GaY2ScN4 in Cm was studied in r2SCAN, where its ⟨d⟩ from the Y site to its 6 NNs equals 2.390 angstrom.